Simulation summary

r2SCAN meta-GGA run on tetragonal LaC2 (I4/mmm), -0.8% uniaxial strain along [001] finished: lowest optical phonon at the zone centre (negative if imaginary) = 279.3 cm⁻¹
DFT (PBEsol) run on HfZr2TiO8 (Pm), +3% biaxial strain in the (001) plane finished: calculated band gap = 3.16 eV
DFT (PBEsol) run on Cs3ZnCl5 (I4/mcm), +1.5% uniaxial strain along [100], other dimensions held finished: calculated band gap = 4.35 eV
DFT (PBE) run on MnCo2Pd (#99), uniaxial strain ∥ [110]: +2% finished: lattice constant a = 2.773 Å, lattice constant c = 6.743 Å, density = 8.942 g/cm³, mean distance to the nearest neighbour = 2.495 Å, shortest distance from Pd to its first shell of neighbours = 2.669 Å, longest distance from Pd to its first shell of neighbours = 2.773 Å
DFT (PBE) run on gamma''-NbNi3 finished: density of states within about 0.2 eV of the Fermi level = 0.437 states/eV per atom, mean Fermi velocity = 3.886 10⁵ m/s, Drude plasma energy (mean over directions) = 4.073 eV, Drude plasma energy (in the basal plane) = 4.426 eV, Drude plasma energy (along c) = 3.256 eV, resistivity times mean free path, ρλ (mean over directions) = 13.65 10⁻¹⁶ Ω m²
DFT (PBEsol) run on hcp Co, under biaxial strain of +2% in the (0001) plane finished: net magnetic moment = 1.59 μB per atom [measured: unstrained Co (P63/mmc): saturation moment per atom = 1.716 μB (saturation value at 0 K)]
PET-MAD-S 1.6 (machine-learned potential) run on MgSeO4 (#63), under biaxial strain of +1.5% in the (001) plane finished: volume = 12.4 Å³ per atom
HSE06 hybrid DFT run on Ga3PAs2 (Imm2) finished: calculated band gap = 1.90 eV
MACE-MPA-0 (machine-learned potential) run on PbSnSTe (#8) finished: formation energy = -0.41 eV per atom
rSCAN run on MgCdSSe (#160), in the unit cell of MgPbSSe finished: calculated smallest direct gap = 1.264 eV
r2SCAN meta-GGA run on ZnSiCl6 (#148) finished: lattice constant a = 5.946 Å, lattice constant c = 16.06 Å, density = 3.102 g/cm³, mean distance to the nearest neighbour = 2.258 Å
r2SCAN meta-GGA run on Ni8GeSi7 (#6) finished: density of states within about 0.4 eV of the Fermi level = 0.263 states/eV per atom